Hf2Ti2VN5 (C2/m) (-1% biaxial strain in the (001) plane) was studied in PBE, where its density of states within about 0.2 eV of the Fermi level equals 0.365 states/eV per atom.
Ba2TiSnO6 (No. 123) (-2% biaxial strain in the (110) plane) was studied in PBE, where its volume equals 13.5 Å³ per atom.
Within Stillinger-Weber (force field), HgCd3S2Te2 (P3m1) (remark: without LO-TO splitting) is found to have a top optical phonon of 349 cm⁻¹.
A freestanding sheet of Li4OI2 (+0.75% biaxial strain in its plane) was studied in MS2, where its ionization potential equals 6.09 eV.
Within PBE, Li2PtC2 (No. 164) (-0.5% uniaxial strain along [11-20]) is found to have a calculated band gap of 0.00 eV.
Within PBE0@PBE, ZnGeN2 (R-3m) is found to have a calculated band gap of 2.35 eV. As measured, ZnGeN2 (Pna21) has a band gap of 3.4 eV (direct).
Within LDA, ordered InBr0.5I0.5 (No. 8) (+1% biaxial strain in the (001) plane) is found to have a hole mass (harmonic mean over directions) of 0.199 m_e, an energy relative to the unstrained cell of 0.659 meV/atom and a mean in-plane stress, positive in tension of 0.360 GPa.
Within HSE06, a freestanding sheet of HfSnS2Se2 (+2% uniaxial strain in its plane, at right angles to a shortest lattice vector, other dimensions held) is found to have a calculated band gap of 0.51 eV.